First-principles data

formula & case & method & remark & Ga 1s binding energy shift without final-state effects, relative to the Ga average in the defect-free film [eV] & Ga 1s binding energy shift without final-state effects, relative to the same atom in the absence of the defect [eV] \\
\hline
amorphous InGaZnO4 of low density (5.53 g/cm³) & Ga atom (bonded to 4 O; 3.30 Å from the defect) at an O vacancy holding two H (charge 0; as two H on metals; the missing O was bonded to 4 In; nearest metals In at 2.1 Å, In at 2.3 Å, In at 2.3 Å, In at 2.5 Å and Zn at 3.5 Å) & r²SCAN & not checked against measurements; a learned potential made the glass; the structure isn't a minimum in HSE06; with the core hole its sign may differ & 0.04 & -0.17 \\